Calculated properties

Task: estimate the PBE result for W replacing Ta (WTa) in Pb2AlTaO6 in P4/mmm (1 in every 4 substituted) (remark: doubtful: the moment doesn't fit the electron count, so bands are partly filled on this k-mesh).
Answer: net spin magnetization integrated over the cell 0.777 μ_B and largest atomic spin magnetic moment 0.415 μ_B

Q: What does PBEsol give for ordered CuIn0.5Al0.5O2 in P-3m1?
A: The G_Hill is 49.17 GPa, the aggregate Young's modulus Y (VRH) is 133.1 GPa, the C11 is 199.6 GPa, the C12 is 85.96 GPa and the C13 is 112.0 GPa.

Q: What does PBEsol give for a (001)-oriented Li2AgSn2 surface in I4_1/amd (slab thickness = 19.8 Å)?
A: The E_vac − E_F is 3.96 eV.

Q: What does rev-vdW-DF2 give for the neutral Mo self-interstitial (Mo_i) in MoReS2Se2 in P1 (vs. pure elements, 24 atoms/cell) (remark: doubtful: it includes the strain energy of another functional's geometry)?
A: The ΔE_f is 2.62 eV.

Task: estimate the PBE result for B4AlSb3As2 in Imm2.
Answer: density 5.267 g/cm³, mean nearest-neighbor separation 2.205 Å, cell length a 3.688 Å, b-axis lattice constant 18.84 Å, c-axis length 5.313 Å and average bond length from Sb to its 3 closest atoms 2.327 Å

Task: estimate the PET-OMat-S (machine-learned potential) result for Ta2TiVSe8 in C2/m.
Answer: elastic Debye temperature θ_D 306.6 K

Task: estimate the MACE-MPA-0 (machine-learned potential) result for a (100)-oriented AuCuSn8 surface in C222 (slab thickness = 10.0 Å).
Answer: specific surface energy 0.42 J m⁻²

Q: What does PBE give for PtNiAlAs in Pmn2_1?
A: The formation energy from the elements is -0.50 eV/atom.